Computed values

| Crystal | Case | Functional | Remark | Result |
|---|---|---|---|---|
| second intermediate in the aqueous cleavage of the Si-Si bond of SiF-Si at a corner of a ten-atom cage cut from silicon and capped with H, as on a (111) face (a cluster model of silicon) by HF2⁻ | 3 further explicit waters, etchant at 1 mol/L, associative path; at this point: with the bond broken and a new group on the center | B3LYP-D4/C-PCM | - | Si–Si_LG distance (LG: leaving group) 3.774 Å |
| dissociation of an isolated HfBr2 molecule into HfBr and Br⁻ upon capture of a free electron | - | ωB97M-V//ωB97X-D3(BJ) | not checked against measurements; spin-contaminated | 0 K thermochemical threshold energy 1.30 eV |
| non-crystalline In–Ga–Zn oxide with [In]:[Ga]:[Zn] = 1:1:4 | O atom (bonded to 1 In and 3 Zn; 3.06 Å from the defect) at an O vacancy (charge 0; the missing O was bonded to 4 Zn; nearest metals Zn at 1.5 Å, Zn at 1.8 Å, Zn at 1.9 Å, Zn at 2.8 Å and Zn at 3.3 Å) | DFT-r2SCAN | such values missed their lab check; a learned potential made the glass | ¹⁷O quadrupolar coupling constant C_Q -2.09 MHz; quadrupolar asymmetry 0.11 |
| bare (10-10) face of GaN | surface Ga atom (bonded to 3 N, and to O of the adsorbate; level with the adsorbate-free surface's top heavy atom) beside the adsorbed product of the step MoO2Cl2 → MoO2Cl* + Cl*, coverage = 1.01/nm2 | r²SCAN on r²SCAN+rVV10 geometries | the product may have lower forms | ground-state Bader charge of Ga 1.66 e; net Bader charge of the core-ionized gallium atom, core-hole charge included 1.99 e |
| MgCl2(10-14) | reaction Mg* + 2 Cl* + CH4(g) → Mg vacancy + MgCl(CH3)(g) + HCl(g) at a top Mg atom (originally bonded to 5 Cl), surface unit cell of 1.56 nm² | rev-vdW-DF2//r²SCAN+rVV10 | r2SCAN+rVV10 missed its lab check on which materials etch | net reaction energy per atom removed 5.16 eV |
| aqueous cleavage of the Si-N bond of Si(NH2)2(OH)-NHSiH3 (a cluster model of silicon nitride) by HO2⁻ (keeping its O-O bond) | with 3 extra explicit water molecules and 1 M etchant, via an associative route | ωB97M-V/SMD//B3LYP-D4 | this method missed its lab check; ωB97M-V's Si-N barriers are far below those from measured etch rates | overall free-energy barrier ΔG‡ (25 °C, largest climb from the reactants or any earlier minimum) 45.5 kJ mol⁻¹; log10 k (Eyring, per bond, k in s⁻¹, 25 °C, 1 M etchant) 4.8; common logarithm of the per-bond second-order rate constant k_2 in L mol⁻¹ s⁻¹ (Eyring theory, 25 °C, infinite dilution) 4.8 |
| amorphous hydrogenated silicon nitride (SiN:H) with 20 atomic percent hydrogen (simulation cell Si44N62H26) | reaction Si-H + HF → Si-F + H2 of one molecule with one Si-H bond, at one 1.47 Å bond picked as typical, with the attacked Si bonded to H at 1.47, N at 1.74, N at 1.75 and N at 1.77 Å, and the leaving H to 1 Si, with the molecule beside it, before it reacts | r²SCAN+rVV10 | the glass is a bond-switching model | q_Bader(attacked Si) 2.98 e; Bader charge on the leaving H atom -0.65 e; net atomic charge of the molecule's F from Bader analysis -0.81 e; partial charge (Bader) on the transferred H 0.72 e |
| product complex of the gas-phase protolysis Ru(EtCp)(dmpd) + N2H4 → Ru(NH2NH)(dmpd) + EtCpH | singlet; EtCpH: 1-ethylcyclopentadiene, dmpd: 2,4-dimethylpentadienyl | PW6B95-D3(BJ)//ωB97X-D3(BJ) | not checked against measurements | enthalpy minus the summed enthalpies of the isolated reactants, all at 298 K 98.0 kJ mol⁻¹ |
| an adlayer of atomic I on Al-terminated θ-CuAl2(001) | 1.46 nm² cell | rev-vdW-DF2 | - | Φ at 0.7 adsorbates per nm² 4.47 eV; mean atoms-in-molecules (Bader) net charge per adsorbate at 0.7 per square nanometre -0.72 e; Φ at 1.4 adsorbates per nm² 4.43 eV; mean atoms-in-molecules (Bader) net charge per adsorbate at 1.4 per square nanometre -0.72 e; Φ at 2.7 adsorbates per nm² 4.51 eV; mean atoms-in-molecules (Bader) net charge per adsorbate at 2.7 per square nanometre -0.71 e |
| N DB with two Si back bonds and one Ga back bond near the Si3N4/GaN interfaces on the polar faces | 1.5 Å into the amorphous Si3N4 from interface 1, the Ga face, (0001), of GaN against Si3N4, total charge 0, reaction: N-H + H′2 → N-H′ + HH′ | RPBE + transition-state theory with a kT/h prefactor | one path at one site in one model; not checked against measurements | log10 of the forward rate constant (s⁻¹) from the ZPE-corrected barrier at 125 °C -3.6; log10 of the forward rate constant (s⁻¹) from the ZPE-corrected barrier at 400 °C 3.4; log10 of the reverse-reaction rate per second with zero-point vibrational energy correction, 125 °C -3.6; log10 of the reverse-reaction rate per second with zero-point vibrational energy correction, 400 °C 3.4 |
| Cl adsorbed on clean Ni(111), coverage 4.8 nm⁻² | removal of one surface atom as NiCl2(g), surface unit cell of 0.62 nm² | r²SCAN+rVV10 | not checked against measurements; an upper bound; its electronic state is in doubt | ΔE_rem (minimum over sites found, any ligands supplied by the surface) 5.44 eV |
| reaction cyclo[C(C(C)(CH2))CHCC(C)CHCH]* → CH2C(C)C(CHC)CHCHCC* on Ru(10-11) | - | r²SCAN+rVV10//rev-vdW-DF2 | not checked against measurements | reaction energy relative to isolated adsorbed species, without coadsorbate interactions -0.24 eV |
| dissociation of adsorbed CH3CHC into adsorbed CH2CHC and H on Ir(211) | - | RPBE//rev-vdW-DF2 | not checked against measurements | reaction energy relative to isolated adsorbed species, without coadsorbate interactions -0.21 eV |
| manganese segregated at the Cu(111)∥Al-terminated wz-AlN(0001) coincidence interface | solute at the most open of the Cu sites, 0.72 nm² of interface per solute, matching 13:9 surface unit cells, rotated 13.9°, AlN at -2.2% and -2.2% strain | DFT-r2SCAN | not checked against measurements; an idealized interface, with no sites tried inside the AlN | ΔE_seg (bulk Cu substitutional reference, negative = exothermic segregation) 0.06 eV |
| Si on Mo's site in free-standing monolayer 2H-MoTe2 | - | DFT-HSE06 | the spin is unsure; may be a broken-symmetry spin state; such sites, shapes and spins missed their lab check | total magnetic moment (spin only) in charge state 0 2 μB |
| monoclinic HfO2 | Pb-on-Hf substitution, spin-polarized, total moment 0 μB at charge state 0 and 1 μB at charge state -1 | DD-r²SCAN | one charge is never the lowest (negative U); such barriers missed their lab check, and real ones can be far lower | classical thermal barrier for electron capture from the 1D configuration-coordinate model, starting charge state 0 0.54 eV; Marcus barrier for electron capture in charge state 0 0.48 eV |
| the reaction CHNH2* → CHNH* + H* on Al/Co-terminated CoAl(110) | - | rev-vdW-DF2 | not checked against measurements | reaction energy relative to isolated adsorbed species, without coadsorbate interactions -0.98 eV |
| isolated neutral Be–Ag atom pair | lowest state found, E(AB) − E(A) − E(B) | scalar-relativistic MP2 | not checked against measurements | V(r = 0.125 Å) 8637.3 eV; V(r = 0.15 Å) 6267.2 eV; V(r = 0.2 Å) 3708.8 eV; V(r = 0.25 Å) 2386.2 eV; V(r = 0.3 Å) 1581.1 eV; V(r = 0.35 Å) 1077.3 eV |
| non-crystalline In–Ga–Zn oxide with [In]:[Ga]:[Zn] = 3:1:2 | Ga atom (neighbours O at 1.89, 1.90, 1.91 and 1.96 Å; H at 1.68 Å; nearest metal Zn at 3.04 Å; 1.68 Å from the defect) at interstitial H (charge -1; as H on metal; nearest metals Ga at 1.7 Å, In at 1.9 Å, Zn at 2.2 Å, Ga at 3.0 Å and In at 3.4 Å) | LAK on r²SCAN geometries | such values missed their lab check; a learned potential made the glass; the structure isn't a minimum in HSE06; usually not the lowest form at this charge | ⁷¹Ga quadrupole coupling C_Q (eQV_zz/h) 7.8 MHz; quadrupolar asymmetry 0.67 |
| interstitial H in amorphous Ga-Zn oxide (Ga:Zn = 1:1) | 162-atom sample no. 6 | DFT-HSE06 | a learned potential made the glass; the activation energy is too high, to judge by measurements | effective long-range hopping barrier with the deepest site as energy zero, charge +1 1.35 eV |
| disordered RuO2 on Ru(0001) with an OH density of 3.8 nm⁻² (ruthenium native-oxide model) | HfCl4 adsorbed on a full inhibitor layer of bis(dimethylamino)dimethylsilane (bound by SiMe2(NMe2)2 + H* → SiC4H12N* + C2H7N; 1.9 per nm²), less one molecule per cell,, 1.57 nm² supercell, gas pressure 10 Pa | transition-state theory on r²SCAN+rVV10 | not checked against measurements; one patch of a glass that a learned potential made; with estimated vibrations | log10 of the equilibrium fractional coverage of the molecular (non-dissociated) precursor state at 250 °C, ignoring its reactions 0.0 |
| gas-phase reaction TaCl4(OSiH3) → TaCl3(OSiH3) + Cl | - | PBE0-D3(BJ) | - | d_reactant(Ta-Cl), leaving ligand 2.334 Å; overall Wiberg-Mayer bond order between the leaving ligand and the rest of the complex 0.89; relaxed force constant of the breaking bond 208 N/m; total Bader charge of the departing ligand in the reactant complex -0.58 e; electronic dissociation energy to frozen fragments 454 kJ mol⁻¹ |
| β-Si3N4(0001) with NH2 and NH coverages of 6.0 and 6.0 nm⁻² | etch step (*N)2SiF2 + HF(g) + MeOH(g) → (*N)SiF3 + *NH + CH3OH(g) (HF breaking the Si-N back bond, with MeOH as the proton's relay; once the site has reacted with 1 HF; the site also has a dative bond to *NH2), 1.50 nm² supercell | r²SCAN+rVV10 | this method missed its lab check on barriers; a lower path may exist | saddle-point energy relative to the separated-reactant asymptote -0.27 eV; backward activation energy E_a,b (adsorbed products as reference) 1.00 eV |
| O vacancy near the (1-100)-oriented 4H-SiC/SiO2 interface | site in the amorphous SiO2 film, 3.2 Å off interface 2, CN = 2 (Si) | TASK | one site in one model; shallow levels aren't counted | charge state stable throughout the bandgap of 4H-SiC 0.00 e |